When Ba12Rh2Au5 (space group C2/m, #12) is calculated with DFT (r2SCAN), the DOS at EF is 0.63 per eV per atom.
When CaNiPdAs2 (space group I-4m2, #119) is calculated with DFT (r2SCAN), the DOS at EF is 0.41 per eV per atom.
When Ta2NbPd8 (space group C2/m, #12) is calculated with DFT (r2SCAN), the DOS at EF is 0.58 per eV per atom.
We ran DFT (r2SCAN) on La2Ag6Zn3 (space group P-62m) and found that its DOS at EF is 0.57 per eV per atom.
We ran DFT (r2SCAN) on YCoIr (space group Imma) and found that its DOS at EF is 0.58 per eV per atom.
We ran DFT (r2SCAN) on SrAu3Ga2 (space group C2/m, #12) and found that its DOS at EF is 0.35 per eV per atom.
When HoAl3 (space group R-3m) is calculated with DFT (r2SCAN), the DOS at EF is 0.29 per eV per atom.
When MoNiB (space group Pnma, #62) is calculated with DFT (r2SCAN), the DOS at EF is 0.59 per eV per atom.
When V2NiCu (space group P4/mmm) is calculated with DFT (r2SCAN), the DOS at EF is 0.83 per eV per atom.
We ran DFT (r2SCAN) on SrMg9In3 (space group C2/m) and found that its DOS at EF is 0.36 per eV per atom.
We ran r2SCAN+rVV10 on anti-Th3P4-type La4Sb3 and found that its DOS at EF is 1.14 per eV per atom.
We ran DFT (r2SCAN) on Ta2VCo9 (space group P4/mmm, #123) and found that its DOS at EF is 0.56 per eV per atom.
When MgCu2Zn2 (space group R-3m, #166) is calculated with DFT (r2SCAN), the DOS at EF is 0.21 per eV per atom.
When ZnIn (space group Pm-3m, #221) is calculated with DFT (r2SCAN), the DOS at EF is 0.37 per eV per atom.
We ran DFT (r2SCAN) on Zr2Ir3Ga9 (space group Cmcm) and found that its DOS at EF is 0.14 per eV per atom.
When AuInAs2 (space group P2/m, #10) is calculated with DFT (r2SCAN), the DOS at EF is 0.38 per eV per atom.
When Mg2TiRh4Sn (space group P4/mmm, #123) is calculated with DFT (r2SCAN), the DOS at EF is 0.27 per eV per atom.
We ran DFT (r2SCAN) on Fe4Ir3Pd (space group Pmmm) and found that its DOS at EF is 0.46 per eV per atom.
When Ni5AuAl4 (space group P4/mmm) is calculated with DFT (r2SCAN), the DOS at EF is 0.45 per eV per atom.
We ran DFT (r2SCAN) on Sr2Zn3Al4Ge (space group P-4m2, #115) and found that its DOS at EF is 0.28 per eV per atom.
We ran DFT (r2SCAN) on Ba2Ag15Sn2 (space group R-3m, #166) and found that its DOS at EF is 0.38 per eV per atom.
We ran DFT (r2SCAN) on Rh8AuB5 (space group C2/m, #12) and found that its DOS at EF is 0.45 per eV per atom.
We ran DFT (r2SCAN) on La3IrGa3Sn2 (space group P-62m, #189) and found that its DOS at EF is 0.38 per eV per atom.
When Cu3Au-type Ni3Pt is calculated with DFT (r2SCAN), the DOS at EF is 1.29 per eV per atom.